{"formula": "Mn3GeH", "sg": "Pm-3m", "xc": "DFT (r2SCAN)", "r.m.s. velocity on the Fermi surface [10⁵ m/s]": 3.39}
{"formula": "tetragonal RuCuBe2", "sg": "P4/mmm, no. 123", "xc": "DFT (r2SCAN)", "r.m.s. velocity on the Fermi surface [10⁵ m/s]": 6.79, "ω_p,mid/ω_p,min": 1.3}
{"formula": "orthorhombic YGe3", "sg": "Cmcm, no. 63", "xc": "DFT (r2SCAN)", "r.m.s. velocity on the Fermi surface [10⁵ m/s]": 8.44, "ω_p,max/ω_p,min": 2.25}
{"formula": "shandite Ni3Pb2S2", "xc": "DFT (r2SCAN)", "r.m.s. velocity on the Fermi surface [10⁵ m/s]": 2.35, "ω_p,mid/ω_p,min": 1.1}
{"formula": "TiCuAl2", "sg": "P4/mmm", "xc": "DFT (r2SCAN)", "r.m.s. velocity on the Fermi surface [10⁵ m/s]": 5.24}
{"formula": "Heusler Ru2MnSi", "sg": "Fm-3m", "xc": "DFT (r2SCAN)", "r.m.s. velocity on the Fermi surface [10⁵ m/s]": 3.86}
{"formula": "monoclinic TaPt3", "sg": "P2_1/m, no. 11", "xc": "DFT (r2SCAN)", "r.m.s. velocity on the Fermi surface [10⁵ m/s]": 3.56}
{"formula": "B2 YIr", "sg": "Pm-3m", "xc": "DFT (r2SCAN)", "r.m.s. velocity on the Fermi surface [10⁵ m/s]": 6.53}
{"formula": "TaOs", "sg": "P4/mmm", "xc": "DFT (r2SCAN)", "r.m.s. velocity on the Fermi surface [10⁵ m/s]": 6.18}
{"formula": "Ba6AuInN2", "sg": "Amm2", "xc": "DFT (r2SCAN)", "r.m.s. velocity on the Fermi surface [10⁵ m/s]": 2.49}
{"formula": "tetragonal CsRhCd4As2", "sg": "P4/mmm, no. 123", "xc": "DFT (r2SCAN)", "r.m.s. velocity on the Fermi surface [10⁵ m/s]": 4.90, "ω_p,mid/ω_p,min": 1.1}
{"formula": "trigonal Li7Pb2", "sg": "P-3m1, no. 164", "xc": "DFT (r2SCAN)", "r.m.s. velocity on the Fermi surface [10⁵ m/s]": 6.62, "ω_p,mid/ω_p,min": 1.6}
{"formula": "tetragonal Cs2Cd6As5", "sg": "I4/mmm, no. 139", "xc": "DFT (r2SCAN)", "r.m.s. velocity on the Fermi surface [10⁵ m/s]": 2.90, "ω_p,mid/ω_p,min": 5.2}
{"formula": "tetragonal Hg16Pb7Se5", "sg": "P4/mmm, no. 123", "xc": "DFT (r2SCAN)", "r.m.s. velocity on the Fermi surface [10⁵ m/s]": 7.62, "ω_p,mid/ω_p,min": 2.2}
{"formula": "trigonal Nb2Pd", "sg": "P-3m1, no. 164", "xc": "DFT (r2SCAN)", "r.m.s. velocity on the Fermi surface [10⁵ m/s]": 4.26}
{"formula": "tetragonal LiMnTe2", "sg": "P4/mmm, no. 123", "xc": "DFT (r2SCAN)", "r.m.s. velocity on the Fermi surface [10⁵ m/s]": 6.29, "ω_p↑² − ω_p↓² (↑ majority spin, ↓ minority spin) [eV²]": 15.6}
{"formula": "tetragonal CsRh2Bi2", "sg": "I4/mmm, no. 139", "xc": "DFT (r2SCAN)", "r.m.s. velocity on the Fermi surface [10⁵ m/s]": 5.68, "ω_p,mid/ω_p,min": 1.8}
{"formula": "antiperovskite SrPt3P", "xc": "DFT (r2SCAN)", "r.m.s. velocity on the Fermi surface [10⁵ m/s]": 4.62}
{"formula": "tetragonal MnNiGaGe2", "sg": "P4/nmm, no. 129", "xc": "DFT (r2SCAN)", "r.m.s. velocity on the Fermi surface [10⁵ m/s]": 5.14}
{"formula": "ZrMnGe", "sg": "Pnma", "xc": "DFT (r2SCAN)", "r.m.s. velocity on the Fermi surface [10⁵ m/s]": 2.31, "ω_p↑² − ω_p↓² (↑ majority spin, ↓ minority spin) [eV²]": 0.0}
{"formula": "orthorhombic MoCoP", "sg": "Pnma, no. 62", "xc": "DFT (r2SCAN)", "r.m.s. velocity on the Fermi surface [10⁵ m/s]": 2.57}
{"formula": "Zr7Ga", "sg": "C2/c", "xc": "DFT (r2SCAN)", "r.m.s. velocity on the Fermi surface [10⁵ m/s]": 1.91}
{"formula": "orthorhombic YNiGe2", "sg": "Cmcm, no. 63", "xc": "DFT (r2SCAN)", "r.m.s. velocity on the Fermi surface [10⁵ m/s]": 5.82}
{"formula": "orthorhombic LuRuB2", "sg": "Pnma, no. 62", "xc": "DFT (r2SCAN)", "r.m.s. velocity on the Fermi surface [10⁵ m/s]": 1.82}